| Crystal | Space group | System | Method | Result |
|---|---|---|---|---|
| LuFe4Al8 | I4/mmm | neutral Al vacancy (14-fold site), 26-atom cell | r²SCAN | density of states within about 0.4 eV of the Fermi level 0.507 states/eV per atom; spin polarisation near the Fermi level -39.62 %; largest spin moment on one atom 2.135 μB |
| L12 titanium trialuminide | - | Ni dopant on a Ti site (Ni_Ti), 11.1% Ni | rMS-RPBEl | density of states within about 0.4 eV of the Fermi level 0.460 states/eV per atom |